Simulation summary

According to PBEsol, N diffusion along the Σ3 (112)[1-10] symmetric tilt grain boundary in fcc Rh (remark: the same calculation in r2SCAN missed its lab check) has a segregation energy from its most stable site in bulk Rh (negative if bound) of -0.74 eV.
At the RPBE level, diffusion of P along the Rh(111)–TaN(0001) coincidence boundary, with N-terminated WC-type TaN (16:13 surface unit cells, twist angle 13.9°, in-plane strain in TaN of 1.5% and 1.5%) (remark: the same calculation in r2SCAN missed its lab check; an idealized interface) shows a segregation energy from its most stable site in bulk Rh (negative if bound) of -1.13 eV.